Simulation summary

compound  symmetry  method  result
RbK₂P  Fm3̄m  PET-MAD-S 1.6 (machine-learned potential)  bulk modulus K 18 GPa
Ir₂Au  Fd3̄m  PBEsol+SOC  net magnetic moment μ 0.00 μB per atom